Computed values

r2SCAN run on NbSc2LiC2 [P63/mmc] finished: density = 3.67 g/cm³, cohesive energy = 5.76 eV/atom, states at Fermi level = 0.51 per eV per atom
r2SCAN run on FeOHF [Pnma] finished: density = 3.90 g/cm³, energy above competing phases = 49 meV/atom, cohesive energy = 4.28 eV/atom
r2SCAN run on CoZnGe2 [P42/mnm] finished: largest atomic moment = 0.92 μB, magnetisation = 0.18 T, size of the spin polarisation at Fermi level = 32 %, lead of parallel spins over the best other order = 37 meV per magnetic atom
r2SCAN run on ReFeP [P-62m] finished: density = 12.84 g/cm³, energy above competing phases = 58 meV/atom, cohesive energy = 5.46 eV/atom, states at Fermi level = 0.33 per eV per atom
PBEsol+DMFT at 600 K with a fixed double counting, paramagnetic run on CoFe3YLu [R3m], double counting: fixed, kelvin: 600 finished: paramagnet's gap by DMFT = 0.0 eV, mass enhancement by DMFT = 2.8, electronic heat capacity coefficient γ by DMFT, per formula unit = 80.9 mJ/(mol K²), paramagnet's largest lasting local moment along one axis by DMFT = 1.4 μB, largest instantaneous local moment along one axis by DMFT = 2.21 μB
r2SCAN run on Mn3CP [Cmcm] finished: net magnetic moment = 0.00 μB per atom
r2SCAN+D4 run on NOBr [Pnma] finished: density = 2.70 g/cm³, energy above competing phases = 181 meV/atom
r2SCAN run on U2B3C2 [Cmmm] finished: volume = 11.9 Å³ per atom
r2SCAN run on NiCs3O3 [Cmcm] finished: net magnetic moment = 0.00 μB per atom
r2SCAN+U run on Be6Fe2O9 [Cm] finished: calculated least direct gap = 3.01 eV
r2SCAN run on OsCrCa2O6 [P21/c] finished: density = 6.25 g/cm³, energy above competing phases = -43 meV/atom, cohesive energy = 5.72 eV/atom
DD-r2SCANH run on Li2PO2N [Cmc21] finished: excess of the least direct gap over the band gap by DD-r2SCANH = 0.03 eV
evGW0 from PBE run on ScLiRb2F6 [Fm-3m] finished: least direct gap by evGW0 = 12.47 eV
r2SCAN+rVV10 run on BeRbP [C2/m] finished: volume = 24.2 Å³ per atom
HSE06 run on tetrarooseveltite (BiAsO4) finished: calculated least direct gap = 4.57 eV
PBE linear response, mean field run on ZnMn2Po4 [Fd-3m], transition: Curie finished: mean-field Curie temperature by linear response = 446 K